Relaxed structures from a DFT study of pyridine adsorbed on β-Si3N4(0001) with 6.0 Si-H and 6.0 NH per nm²

They can include metastable forms and reference structures, such as a clean host or a free molecule. Learned potentials proposed many of the starting structures, and made any amorphous part.

A slab (C5H41N61Si45), relaxed in r2SCAN+rVV10 with the first 60 atoms held:
152
Lattice="13.1581 0 0 -6.5791 11.3953 0 0 0 29" pbc="T T F"
H 10.907 0.976 5
H 6.859 1.361 5
H 1.971 1.461 5
H 4.328 4.775 5
H 0.28 5.159 5
H 8.55 5.26 5
H -2.251 8.573 5
H 6.859 8.957 5
H 1.971 9.058 5
H 4.546 1.866 5.36
H -0.657 2.727 5.36
H 9.268 3.005 5.359
H -2.033 5.664 5.36
H 5.922 6.525 5.36
H 2.689 6.803 5.359
H 4.546 9.463 5.36
H -0.657 10.323 5.36
H -3.89 10.602 5.359
N 8.772 0 6.197
Si 10.487 0.212 6.197
Si 7.731 1.379 6.197
Si 1.52 2.207 6.197
N -0.203 2.392 6.197
N 4.609 2.426 6.197
N 8.752 2.779 6.197
N 2.193 3.798 6.197
Si 3.908 4.011 6.197
Si 1.152 5.177 6.197
Si 8.099 6.006 6.197
N -1.97 6.225 6.197
N 6.376 6.191 6.197
N 2.173 6.577 6.197
N -4.386 7.597 6.197
Si -2.672 7.809 6.197
Si 7.731 8.975 6.197
Si 1.52 9.804 6.197
N -0.203 9.989 6.197
N 4.609 10.023 6.197
N -4.406 10.375 6.197
N 4.386 0 7.649
N 10.985 1.02 7.649
N 1.97 1.372 7.649
N 6.782 1.406 7.649
Si 5.059 1.591 7.649
Si -1.152 2.42 7.649
Si 9.251 3.586 7.649
N -2.193 3.799 7.649
N 4.406 4.818 7.649
N 0.203 5.205 7.649
N 8.549 5.171 7.649
Si -1.52 5.389 7.649
Si 5.427 6.218 7.649
Si 2.672 7.384 7.649
N 4.386 7.597 7.649
N -2.173 8.617 7.649
N 1.97 8.969 7.649
N 6.782 9.003 7.649
Si 5.059 9.188 7.649
Si -1.152 10.017 7.649
Si -3.908 11.183 7.649
N 8.772 -0.001 9.112
Si 10.488 0.2 9.094
Si 7.739 1.385 9.094
Si 1.509 2.212 9.093
N -0.219 2.393 9.103
N 4.617 2.414 9.101
N 8.761 2.791 9.103
N 2.194 3.799 9.113
Si 3.911 3.999 9.095
Si 1.161 5.184 9.094
Si 8.088 6.01 9.095
N -1.963 6.21 9.103
N 6.36 6.191 9.105
N 2.182 6.59 9.105
N -4.386 7.597 9.114
Si -2.669 7.799 9.094
Si 7.739 8.982 9.094
Si 1.506 9.807 9.096
N -0.22 9.99 9.105
N 4.616 10.009 9.104
N -4.4 10.388 9.101
N 10.964 1.018 10.534
N 1.978 1.389 10.531
N 6.792 1.392 10.532
N 4.389 4.815 10.538
N 0.214 5.183 10.534
N 8.56 5.189 10.535
N -2.192 8.616 10.533
N 1.972 8.987 10.54
N 6.793 8.985 10.536
Si 5.076 1.589 10.564
Si -1.162 2.402 10.567
Si 9.242 3.601 10.567
Si -1.502 5.385 10.565
Si 5.417 6.203 10.57
Si 2.66 7.402 10.571
Si 5.077 9.187 10.569
Si -1.161 10.005 10.574
Si -3.915 11.199 10.562
N 4.383 0.002 10.67
N 10.965 3.795 10.68
N 4.384 7.597 10.686
N -1.977 6.281 11.949
N -4.452 10.341 11.947
Si 10.472 0.25 12.006
Si 7.7 1.348 12.006
Si 1.558 2.191 12.007
N -0.147 2.362 11.953
N 4.596 2.479 11.951
N 8.701 2.741 11.951
Si 3.896 4.043 12.009
Si 1.122 5.143 12.007
Si 8.142 5.998 12.008
N 6.436 6.166 11.954
N 2.119 6.537 11.953
Si -2.675 7.846 12.005
Si 7.708 8.951 12.007
Si 1.543 9.796 12.014
N -0.159 9.978 11.965
N 4.605 10.087 11.955
N 2.192 3.794 12.166
N -4.381 7.6 12.168
N 2.191 11.394 12.16
H 4.449 1.883 12.756
H -0.603 2.691 12.794
H 9.217 2.966 12.791
H -2.024 5.727 12.793
H 5.983 6.506 12.792
H 2.624 6.773 12.797
H 4.522 9.52 12.789
H -0.622 10.321 12.805
H -3.92 10.571 12.777
H 10.942 1.039 13.169
H 2.005 1.385 13.165
H 6.789 1.369 13.167
H 4.368 4.829 13.174
H 0.205 5.159 13.17
H 8.585 5.195 13.171
H -2.182 8.618 13.163
H 1.997 8.993 13.173
H 6.794 8.967 13.175
N -2.136 11.263 14.726
H 5.421 1.677 14.811
H -3.26 9.539 14.801
C 4.531 1.14 15.126
C -3.213 10.576 15.121
C 3.56 1.776 15.89
C -4.237 11.122 15.884
H 3.684 2.816 16.166
H -5.092 10.515 16.156
C 2.437 1.055 16.271
H 1.652 1.52 16.855

A slab (C5H41N61Si45), relaxed in r2SCAN+rVV10 with the first 60 atoms held:
152
Lattice="13.1581 0 0 -6.5791 11.3953 0 0 0 29" pbc="T T F"
H 10.907 0.976 5
H 6.859 1.361 5
H 1.971 1.461 5
H 4.328 4.775 5
H 0.28 5.159 5
H 8.55 5.26 5
H -2.251 8.573 5
H 6.859 8.957 5
H 1.971 9.058 5
H 4.546 1.866 5.36
H -0.657 2.727 5.36
H 9.268 3.005 5.359
H -2.033 5.664 5.36
H 5.922 6.525 5.36
H 2.689 6.803 5.359
H 4.546 9.463 5.36
H -0.657 10.323 5.36
H -3.89 10.602 5.359
N 8.772 0 6.197
Si 10.487 0.212 6.197
Si 7.731 1.379 6.197
Si 1.52 2.207 6.197
N -0.203 2.392 6.197
N 4.609 2.426 6.197
N 8.752 2.779 6.197
N 2.193 3.798 6.197
Si 3.908 4.011 6.197
Si 1.152 5.177 6.197
Si 8.099 6.006 6.197
N -1.97 6.225 6.197
N 6.376 6.191 6.197
N 2.173 6.577 6.197
N -4.386 7.597 6.197
Si -2.672 7.809 6.197
Si 7.731 8.975 6.197
Si 1.52 9.804 6.197
N -0.203 9.989 6.197
N 4.609 10.023 6.197
N -4.406 10.375 6.197
N 4.386 0 7.649
N 10.985 1.02 7.649
N 1.97 1.372 7.649
N 6.782 1.406 7.649
Si 5.059 1.591 7.649
Si -1.152 2.42 7.649
Si 9.251 3.586 7.649
N -2.193 3.799 7.649
N 4.406 4.818 7.649
N 0.203 5.205 7.649
N 8.549 5.171 7.649
Si -1.52 5.389 7.649
Si 5.427 6.218 7.649
Si 2.672 7.384 7.649
N 4.386 7.597 7.649
N -2.173 8.617 7.649
N 1.97 8.969 7.649
N 6.782 9.003 7.649
Si 5.059 9.188 7.649
Si -1.152 10.017 7.649
Si -3.908 11.183 7.649
N 8.771 0 9.111
Si 10.487 0.202 9.093
Si 7.739 1.387 9.095
Si 1.509 2.212 9.094
N -0.218 2.394 9.104
N 4.616 2.412 9.104
N 8.759 2.792 9.105
N 2.192 3.799 9.113
Si 3.909 3.999 9.094
Si 1.159 5.185 9.094
Si 8.089 6.01 9.095
N -1.962 6.212 9.102
N 6.36 6.192 9.103
N 2.18 6.59 9.104
N -4.386 7.598 9.111
Si -2.669 7.798 9.094
Si 7.74 8.983 9.094
Si 1.509 9.809 9.094
N -0.219 9.989 9.104
N 4.615 10.01 9.102
N -4.398 10.389 9.104
N 10.961 1.022 10.529
N 1.985 1.392 10.533
N 6.792 1.382 10.534
N 4.383 4.819 10.533
N 0.211 5.189 10.535
N 8.56 5.192 10.534
N -2.19 8.614 10.535
N 1.981 8.988 10.534
N 6.791 8.985 10.533
Si 5.078 1.589 10.568
Si -1.165 2.407 10.566
Si 9.238 3.602 10.574
Si -1.506 5.388 10.567
Si 5.417 6.203 10.567
Si 2.662 7.401 10.567
Si 5.075 9.186 10.565
Si -1.159 10.001 10.569
Si -3.916 11.199 10.568
N 10.963 3.8 10.678
N 4.384 7.596 10.68
N -2.193 11.393 10.685
N -0.147 2.362 11.948
N 4.598 10.085 11.947
Si 10.478 0.255 12.004
Si 7.707 1.36 12.007
Si 1.556 2.197 12.005
N 4.604 2.49 11.952
N 8.694 2.752 11.958
Si 3.895 4.05 12.006
Si 1.12 5.147 12.007
Si 8.136 5.994 12.009
N 6.431 6.165 11.952
N -1.984 6.283 11.955
N 2.12 6.54 11.952
Si -2.686 7.848 12.007
Si 7.699 8.945 12.006
Si 1.564 9.799 12.007
N -0.143 9.96 11.954
N -4.462 10.34 11.952
N 8.773 0.006 12.166
N 2.191 3.797 12.161
N 8.769 7.598 12.16
H 4.551 1.933 12.794
H -0.622 2.605 12.808
H 9.129 3.039 12.835
H -2.151 5.692 12.76
H 5.973 6.483 12.796
H 2.634 6.769 12.793
H 4.551 9.531 12.792
H -0.597 10.298 12.792
H -3.937 10.558 12.789
H 10.979 1.027 13.155
H 1.995 1.397 13.174
H 6.786 1.368 13.171
H 4.364 4.836 13.17
H 0.21 5.169 13.175
H 8.585 5.197 13.169
H -2.217 8.64 13.167
H 2.01 8.998 13.171
H 6.782 8.962 13.169
H -1.574 4.257 14.479
N 9.953 3.041 14.819
C -1.907 3.33 14.938
H 8.464 1.695 15.265
C 9.522 1.912 15.384
C -0.995 2.514 15.594
H 0.05 2.796 15.644
C 10.351 1.034 16.07
C 11.702 1.337 16.169
H 9.943 0.129 16.501
H 12.382 0.669 16.682

A slab (C5H41N61Si45), relaxed in r2SCAN+rVV10 with the first 60 atoms held:
152
Lattice="13.1581 0 0 -6.5791 11.3953 0 0 0 29" pbc="T T F"
H 10.907 0.976 5
H 6.859 1.361 5
H 1.971 1.461 5
H 4.328 4.775 5
H 0.28 5.159 5
H 8.55 5.26 5
H -2.251 8.573 5
H 6.859 8.957 5
H 1.971 9.058 5
H 4.546 1.866 5.36
H -0.657 2.727 5.36
H 9.268 3.005 5.359
H -2.033 5.664 5.36
H 5.922 6.525 5.36
H 2.689 6.803 5.359
H 4.546 9.463 5.36
H -0.657 10.323 5.36
H -3.89 10.602 5.359
N 8.772 0 6.197
Si 10.487 0.212 6.197
Si 7.731 1.379 6.197
Si 1.52 2.207 6.197
N -0.203 2.392 6.197
N 4.609 2.426 6.197
N 8.752 2.779 6.197
N 2.193 3.798 6.197
Si 3.908 4.011 6.197
Si 1.152 5.177 6.197
Si 8.099 6.006 6.197
N -1.97 6.225 6.197
N 6.376 6.191 6.197
N 2.173 6.577 6.197
N -4.386 7.597 6.197
Si -2.672 7.809 6.197
Si 7.731 8.975 6.197
Si 1.52 9.804 6.197
N -0.203 9.989 6.197
N 4.609 10.023 6.197
N -4.406 10.375 6.197
N 4.386 0 7.649
N 10.985 1.02 7.649
N 1.97 1.372 7.649
N 6.782 1.406 7.649
Si 5.059 1.591 7.649
Si -1.152 2.42 7.649
Si 9.251 3.586 7.649
N -2.193 3.799 7.649
N 4.406 4.818 7.649
N 0.203 5.205 7.649
N 8.549 5.171 7.649
Si -1.52 5.389 7.649
Si 5.427 6.218 7.649
Si 2.672 7.384 7.649
N 4.386 7.597 7.649
N -2.173 8.617 7.649
N 1.97 8.969 7.649
N 6.782 9.003 7.649
Si 5.059 9.188 7.649
Si -1.152 10.017 7.649
Si -3.908 11.183 7.649
Si 10.488 0.201 9.094
Si 7.74 1.385 9.093
Si 1.509 2.21 9.095
N -0.219 2.393 9.103
N 4.616 2.415 9.1
N 8.761 2.791 9.103
N 2.192 3.798 9.114
Si 3.909 4 9.095
Si 1.16 5.184 9.095
Si 8.087 6.011 9.094
N -1.963 6.211 9.103
N 6.359 6.191 9.104
N 2.182 6.59 9.105
N -4.387 7.598 9.112
Si -2.67 7.798 9.094
Si 7.74 8.985 9.097
Si 1.508 9.807 9.095
N -0.218 9.988 9.101
N 4.617 10.009 9.105
N -4.397 10.389 9.105
N 2.193 11.394 9.113
N 10.961 1.022 10.534
N 1.978 1.388 10.533
N 6.793 1.391 10.531
N 4.384 4.817 10.537
N 0.213 5.186 10.535
N 8.557 5.19 10.534
N -2.191 8.616 10.532
N 1.975 8.985 10.538
N 6.796 8.992 10.54
Si 5.077 1.589 10.562
Si -1.165 2.407 10.566
Si 9.24 3.603 10.567
Si -1.503 5.389 10.567
Si 5.417 6.203 10.57
Si 2.663 7.401 10.57
Si 5.08 9.189 10.571
Si -1.162 10.003 10.564
Si -3.913 11.197 10.574
N 4.388 0.001 10.67
N 10.963 3.8 10.681
N 4.387 7.598 10.686
N -0.151 2.37 11.949
N 4.601 2.483 11.947
Si 10.471 0.255 12.007
Si 7.697 1.353 12.007
Si 1.554 2.192 12.006
N 8.698 2.744 11.953
Si 3.897 4.042 12.008
Si 1.123 5.143 12.008
Si 8.139 6 12.006
N 6.433 6.162 11.955
N -1.977 6.288 11.951
N 2.122 6.537 11.954
Si -2.683 7.851 12.006
Si 7.712 8.96 12.014
Si 1.552 9.798 12.009
N -0.151 9.974 11.951
N 4.601 10.09 11.954
N -4.439 10.343 11.965
N 8.768 0.003 12.166
N 2.192 3.793 12.169
N -4.386 7.6 12.16
H 4.532 1.906 12.776
H -0.607 2.691 12.793
H 9.212 2.974 12.793
H -2.042 5.728 12.791
H 5.983 6.516 12.789
H 2.643 6.759 12.792
H 4.551 9.533 12.797
H -0.594 10.402 12.756
H -3.918 10.58 12.807
H 10.944 1.041 13.17
H 1.978 1.38 13.164
H 6.777 1.37 13.165
H 4.369 4.825 13.175
H 0.206 5.161 13.171
H 8.587 5.198 13.169
H -2.209 8.63 13.167
H 1.998 8.997 13.174
H 6.789 8.968 13.173
N 4.234 0.078 14.731
H 3.338 1.93 14.811
H -1.3 9.7 14.812
C 4.201 1.353 15.133
C -1.302 10.739 15.132
C 5.193 1.943 15.904
C -0.259 11.237 15.901
H 5.114 2.986 16.183
H 0.567 10.594 16.177
C 6.28 1.173 16.291
H 7.082 1.601 16.881

A slab (C5H41N61Si45), relaxed in r2SCAN+rVV10 with the first 60 atoms held:
152
Lattice="13.1581 0 0 -6.5791 11.3953 0 0 0 29" pbc="T T F"
H 10.907 0.976 5
H 6.859 1.361 5
H 1.971 1.461 5
H 4.328 4.775 5
H 0.28 5.159 5
H 8.55 5.26 5
H -2.251 8.573 5
H 6.859 8.957 5
H 1.971 9.058 5
H 4.546 1.866 5.36
H -0.657 2.727 5.36
H 9.268 3.005 5.359
H -2.033 5.664 5.36
H 5.922 6.525 5.36
H 2.689 6.803 5.359
H 4.546 9.463 5.36
H -0.657 10.323 5.36
H -3.89 10.602 5.359
N 8.772 0 6.197
Si 10.487 0.212 6.197
Si 7.731 1.379 6.197
Si 1.52 2.207 6.197
N -0.203 2.392 6.197
N 4.609 2.426 6.197
N 8.752 2.779 6.197
N 2.193 3.798 6.197
Si 3.908 4.011 6.197
Si 1.152 5.177 6.197
Si 8.099 6.006 6.197
N -1.97 6.225 6.197
N 6.376 6.191 6.197
N 2.173 6.577 6.197
N -4.386 7.597 6.197
Si -2.672 7.809 6.197
Si 7.731 8.975 6.197
Si 1.52 9.804 6.197
N -0.203 9.989 6.197
N 4.609 10.023 6.197
N -4.406 10.375 6.197
N 4.386 0 7.649
N 10.985 1.02 7.649
N 1.97 1.372 7.649
N 6.782 1.406 7.649
Si 5.059 1.591 7.649
Si -1.152 2.42 7.649
Si 9.251 3.586 7.649
N -2.193 3.799 7.649
N 4.406 4.818 7.649
N 0.203 5.205 7.649
N 8.549 5.171 7.649
Si -1.52 5.389 7.649
Si 5.427 6.218 7.649
Si 2.672 7.384 7.649
N 4.386 7.597 7.649
N -2.173 8.617 7.649
N 1.97 8.969 7.649
N 6.782 9.003 7.649
Si 5.059 9.188 7.649
Si -1.152 10.017 7.649
Si -3.908 11.183 7.649
N 8.772 0 9.113
Si 10.488 0.202 9.094
Si 7.739 1.386 9.092
Si 1.51 2.212 9.095
N -0.218 2.393 9.103
N 4.617 2.413 9.104
N 8.761 2.791 9.103
N 2.193 3.799 9.111
Si 3.91 3.999 9.095
Si 1.161 5.184 9.094
Si 8.088 6.01 9.094
N -1.963 6.212 9.103
N 6.36 6.191 9.104
N 2.181 6.59 9.104
N -4.386 7.597 9.112
Si -2.669 7.799 9.094
Si 7.739 8.982 9.094
Si 1.508 9.808 9.094
N -0.219 9.988 9.102
N 4.616 10.01 9.104
N -4.398 10.387 9.105
N 10.964 1.021 10.534
N 1.982 1.392 10.533
N 6.792 1.39 10.529
N 4.384 4.82 10.535
N 0.213 5.188 10.534
N 8.56 5.188 10.533
N -2.195 8.619 10.534
N 1.979 8.986 10.535
N 6.791 8.977 10.533
Si 5.075 1.594 10.574
Si -1.16 2.406 10.567
Si 9.243 3.602 10.567
Si -1.502 5.389 10.567
Si 5.417 6.202 10.568
Si 2.662 7.399 10.569
Si 5.076 9.186 10.567
Si -1.161 10.005 10.567
Si -3.915 11.201 10.567
N 4.387 0.001 10.68
N -2.193 3.799 10.682
N 4.385 7.596 10.685
N -4.466 10.343 11.95
Si 10.476 0.253 12.006
Si 7.701 1.348 12
Si 1.561 2.197 12.01
N -0.145 2.367 11.951
N 4.6 2.486 11.958
N 8.701 2.741 11.951
Si 3.898 4.045 12.008
Si 1.122 5.146 12.007
Si 8.14 5.996 12.005
N 6.434 6.162 11.954
N -1.977 6.29 11.951
N 2.117 6.542 11.954
Si -2.683 7.852 12.007
Si 7.7 8.947 12.006
Si 1.558 9.795 12.006
N -0.146 9.966 11.951
N 4.607 10.088 11.953
N 8.774 -0.001 12.16
N 2.193 3.8 12.16
N -4.387 7.599 12.158
H 4.504 1.939 12.811
H -0.601 2.688 12.795
H 9.219 2.963 12.791
H -2.03 5.733 12.793
H 5.979 6.49 12.795
H 2.647 6.755 12.789
H 4.543 9.527 12.792
H -0.581 10.365 12.774
H -4.059 10.668 12.816
H 6.78 1.358 13.148
H 10.947 1.038 13.171
H 2 1.395 13.171
H 4.365 4.839 13.169
H 0.204 5.161 13.169
H 8.586 5.197 13.171
H -2.206 8.628 13.174
H 2.005 8.995 13.172
H 6.789 8.966 13.173
H -2.473 10.706 14.447
N 4.642 1.252 14.892
C -1.708 11.332 14.9
H 5.367 3.103 15.416
H -0.43 9.677 15.391
C -0.566 10.751 15.436
C 5.565 2.036 15.452
C 6.965 0.185 16.013
C 6.731 1.553 16.032
H 1.295 11.168 16.434
H 7.445 2.239 16.469
